{"compound": "α-cristobalite SiO2(101) with 4.9 single silanols per nm²", "system": "etch step (*O)SnF3 + H2O(g) → *OH + SnF3(OH)(g) (H2O breaking the last Sn-O back bond; once the site has reacted with 2 HF; Sn in place of the reacting Si atom; the site also has a dative bond to *OH), 1.63 nm² cell", "method": "r2SCAN+rVV10", "remark": "other bonds change too", "length of the new O-H bond in the product [Å]": 0.97}